substrate-free HfO2 film 5 cation layers thick, cut parallel to the (111) plane of the cubic Fm-3m crystal, at -1.5% biaxial strain, bare, held to its symmetry / one-shot HSE06 on r2SCAN+rVV10 orbitals and geometries (remark: this method missed its lab check; keeps its phase only while its symmetry is held; the k-mesh can miss a band edge) / bulk-referenced ionization potential (average of the two surfaces) 8.03 eV
unsupported 4-cation-layer (010) slab cleaved from ferroelectric o-Hf0.5Zr0.5O2 (Pca21), polar axis: c, ordering: alternate Hf and Zr planes, adsorbates: none / one-shot HSE06 on r2SCAN+rVV10 orbitals and geometries (remark: not checked against measurements; the k-mesh can miss a band edge) / ionisation energy I (mean of top and bottom faces) 8.15 eV / χ (mean of both faces) 2.81 eV / theoretical E_g (counting any surface states) 5.3 eV
unsupported ultrathin film of rutile-phase TiO2 (P42/mnm) consisting of 6 cation planes parallel to (100), 2×2 surface unit cell, area 54 Å², H2O adsorbed on both sides, 3 on each / one-shot HSE06 on r2SCAN+rVV10 orbitals and geometries (remark: not checked against measurements; sensitive to the arrangement of H; the k-mesh can miss a band edge) / ionisation energy I (mean of top and bottom faces) 7.38 eV
unsupported 5-cation-layer (111) slab cleaved from ferroelectric o-ZrO2 (Pca21), polarization axis c, +3% applied biaxial strain, adsorbate-free / one-shot HSE06 on r2SCAN+rVV10 orbitals and geometries (remark: not checked against measurements; the k-mesh can miss a band edge) / IP of the P+ surface 7.26 eV / ionisation energy at the polarisation's negative face 7.64 eV / E_ea (positively polarised face) 2.34 eV / electron affinity χ of the negatively poled surface 2.72 eV / theoretical E_g (counting any surface states) 4.9 eV
6-cation-layer free-standing (100) slab of C2/m θ-Al2O3, planes indexed in a 11.8 × 2.9 × 5.6 Å lattice, (2×1) surface mesh, loading of 2 HF/33 Å² on each face / one-shot HSE06 on r2SCAN+rVV10 orbitals and geometries (remark: not checked against measurements; sensitive to the arrangement of H; the k-mesh can miss a band edge) / ionisation energy I (mean of top and bottom faces) 7.97 eV / χ (mean of both faces) 1.47 eV / theoretical E_g (counting any surface states) 6.5 eV
free-standing (0001) film of 8 cation layers cut from layered hexagonal (P63/mmc) ZnO, clean slab, indexed to a 3.4 × 3.4 × 4.4 Å bulk cell / one-shot HSE06 on r2SCAN+rVV10 orbitals and geometries (remark: this method missed its lab check; the k-mesh can miss a band edge) / bulk-referenced ionization potential (average of the two surfaces) 6.69 eV
unsupported 6-cation-layer (100) slab cleaved from ferroelectric o-Hf0.5Zr0.5O2 (Pca21), polar axis c, Hf and Zr in alternate planes, 1×2 cell, bare, doped with 1 Sr for Hf and 1 O vacancy per 51 Å² cell, dopants in the second cation layer at the face with the lower vacuum level before doping / r2SCAN+rVV10 (remark: not checked against measurements; includes a lasting rearrangement of the host; the k-mesh can miss a band edge) / ionisation energy (face with the higher vacuum level before doping) 7.59 eV / ionisation energy (face with the lower vacuum level before doping) 7.07 eV / electron affinity (face with the higher vacuum level before doping) 3.51 eV / electron affinity (face with the lower vacuum level before doping) 2.99 eV / theoretical E_g (counting any surface states) 4.1 eV
substrate-free cubic CeO2 film (Fm-3m fluorite phase, (110) orientation, 8 cation layers), 42 Å² surface cell, 4 HF added to each of the top and bottom faces / one-shot HSE06 on r2SCAN+rVV10 orbitals and geometries (remark: not checked against measurements; sensitive to the arrangement of H; the k-mesh can miss a band edge) / ionisation energy I (mean of top and bottom faces) 8.21 eV
free-standing HfO2 slab (parent phase: monoclinic P21/c, orientation: (001), cation layers: 6), 2×1 cell, bare, doped with 1 Ti for Hf per 53 Å² cell, dopants in the outermost cation layer / one-shot HSE06 on r2SCAN+rVV10 orbitals and geometries (remark: not checked against measurements; the k-mesh can miss a band edge) / ionisation energy at the face closer to the dopants 8.16 eV / IE (face away from the dopants) 8.14 eV / electron affinity χ on the dopant side 3.06 eV / electron affinity of the far surface 3.03 eV / theoretical E_g (counting any surface states) 5.1 eV
a free-standing (-111) film of 6 cation layers cut from monoclinic (P21/c) HfO2, bare, doped with 2 Lu for Hf and 1 O vacancy per 44 Å² cell, dopants in the outermost cation layer / one-shot HSE06 on r2SCAN+rVV10 orbitals and geometries (remark: not checked against measurements; the k-mesh can miss a band edge; 4f levels left out) / ionisation energy at the face closer to the dopants 6.70 eV / IE (face away from the dopants) 7.59 eV / electron affinity χ on the dopant side 1.55 eV / electron affinity of the far surface 2.44 eV / theoretical E_g (counting any surface states) 5.2 eV
a free-standing (10-10) film of 6 cation layers cut from wurtzite (P63mc) GaN, 2×1 cell, with 2 H2O taken up on each face per 33 Å² cell / one-shot HSE06 on r2SCAN+rVV10 orbitals and geometries (remark: not checked against measurements; sensitive to the arrangement of H; the k-mesh can miss a band edge) / ionisation energy I (mean of top and bottom faces) 7.04 eV / χ (mean of both faces) 3.54 eV / theoretical E_g (counting any surface states) 3.5 eV
substrate-free film of 6 cation planes cut parallel to (100) from a halite-type AlN crystal (Fm-3m), no adsorbates / HSE06 on r2SCAN+rVV10 geometries (remark: not checked against measurements; the k-mesh can miss a band edge) / ionisation energy I (mean of top and bottom faces) 5.37 eV / χ (mean of both faces) 1.00 eV / theoretical E_g (counting any surface states) 4.4 eV